When Be5Zn (space group F-43m) is calculated with r²SCAN, the calculated Eg is 0.00 eV.